formula & case & theory & remark & lg(k/s⁻¹) at 100 °C, total for one-step unimolecular decomposition & lg(k/s⁻¹) at 200 °C, total for one-step unimolecular decomposition & lg(k/s⁻¹) at 300 °C, total for one-step unimolecular decomposition & lg(k/s⁻¹) at 400 °C, total for one-step unimolecular decomposition & temperature where the summed rate of all one-step unimolecular decomposition channels equals 0.01 s⁻¹ [°C] \\
\hline
gaseous Zn(N(CH3)2)(C2H5) & 10 Pa in 100 Pa of N2 & unimolecular rate theory on PBE0-D3(BJ) & the same calculation in ωB97M-V missed its lab check on main-group rates & -11.4 & -6.3 & -3.0 & -0.6 & 335 \\
gaseous Ta(CH3)3Cl2 & 10 Pa in 100 Pa of N2 & unimolecular rate theory on r²SCAN-D4//PBE0-D3(BJ) & the same calculation in ωB97M-V missed its lab check on main-group rates; faster routes may be missing & -8.2 & -3.6 & -0.5 & 1.7 & 245 \\
gaseous Rh(CH2CHCH2)3 & 10 Pa in 100 Pa of N2 & unimolecular rate theory on r²SCAN-D4//PBE0-D3(BJ) & the same calculation in ωB97M-V missed its lab check on main-group rates; faster routes may be missing & -9.2 & -3.0 & 1.0 & 3.7 & 220 \\
gaseous AlH2(N(CH3)2) & 10 Pa in 100 Pa of N2 & unimolecular rate theory on ωB97M-V//PBE0-D3(BJ) & this method missed its lab check on main-group rates & -9.3 & -4.5 & -1.3 & 0.9 & 275 \\
gaseous Al(N(CH3)2)2(dmap) & 10 Pa in 100 Pa of N2, dmap: 1-dimethylamino-2-propoxide & unimolecular rate theory on ωB97M(2)//PBE0-D3(BJ) & the same calculation in ωB97M-V missed its lab check on main-group rates & -11.1 & -6.0 & -2.7 & -0.3 & 325 \\
gaseous AlH(N(CH3)2)2 & 10 Pa in 100 Pa of N2 & unimolecular rate theory on r²SCAN-D4//PBE0-D3(BJ) & the same calculation in ωB97M-V missed its lab check on main-group rates & -9.6 & -4.8 & -1.6 & 0.6 & 285 \\
gaseous SiI(CH3)3 & 10 Pa in 100 Pa of N2 & unimolecular rate theory on CCSD(T)//PBE0-D3(BJ) & the same calculation in ωB97M-V missed its lab check on main-group rates; faster routes may be missing & -27.1 & -18.5 & -12.8 & -8.8 & 655 \\
gaseous Al(N(CH3)2)2Br & 10 Pa in 100 Pa of N2 & unimolecular rate theory on ωB97M(2)//PBE0-D3(BJ) & the same calculation in ωB97M-V missed its lab check on main-group rates & -11.8 & -6.4 & -2.9 & -0.4 & 335 \\